DFT results

formula & space group & method & remark & E_f [eV/atom] \\
\hline
Ga₇P₃Bi₃Sb & R3m & r2SCAN+SOC & doubtful: it includes the strain energy of another functional's geometry & -0.13 \\